With r2SCAN+rVV10, we obtain for ordered In0.5GaAl0.5O3 in No. 33 a theoretical energy band gap of 3.16 eV.
With r2SCAN0, we obtain for InTiMo2O6 in Amm2 a total magnetic moment per atom of 0.10 Bohr magnetons per atom.
Calculations on ordered Sn0.1Si0.9 in No. 4 with r²SCAN yield a compression modulus of 89 GPa.
Calculations on YAl3C3 in No. 194 with r²SCAN yield a formation energy per atom of -0.43 eV/atom.
Calculations on WTe2 in P-62c with r2SCAN+D4 yield a ρ of 8.93 g/cm³ and a ΔE vs. competing phases of 48 meV per atom. When WTe2 (orthorhombic, Pmn21) is measured, the density is 9.49 g/cm³.
Calculations on LiMgOF in No. 129 with r²SCAN yield a compression modulus of 117 GPa.
With r²SCAN, we obtain for PbHf7O15 in No. 4 a total magnetic moment per atom of 0.00 Bohr magnetons per atom.
Calculations on Sc11Nb3O24 in No. 1 with r²SCAN yield a ρ of 4.45 g/cm³, a ΔE vs. competing phases of 8 meV per atom and a cohesive energy Ec of 7.08 eV/atom.
Calculations on SrRuGe3(100) surface in No. 107 with r²SCAN (remark: on (100), next to Ru) yield a r2SCAN activation energy for dissociation of adsorbed H2 of 0.03 eV, an energy of the H2 dissociation transition state with the r2SCAN functional of -0.73 eV and a r2SCAN final-state (FS) energy of H2 split into neighbouring adsorbates of -0.80 eV.
Calculations on Cs6K3Al3H4F14 in No. 71 with r²SCAN yield a formation energy per atom of -2.76 eV/atom.
Calculations on ordered In0.5Al0.5Sb(120) surface in No. 26 with r2SCAN+rVV10 yield a surface formation energy of 0.57 J/m^2.
Calculations on MgCdGe2AsP3 in P1 with r2SCAN+rVV10 yield a formation energy per atom of -0.26 eV/atom.